Simulation summary

1. amorphous InGaZnO4 of low density (4.75 g/cm³), Ga atom (bonded to 4 O; 2.44 Å from the defect) at interstitial H (charge +1; as a hydroxyl; nearest metals Ga at 2.4 Å, In at 2.7 Å, Zn at 2.9 Å, In at 2.9 Å and Zn at 3.2 Å): LAK on r2SCAN geometries (remark: such values missed their lab check; a learned potential made the glass) quadrupole coupling C_Q of ⁷¹Ga 26.3 MHz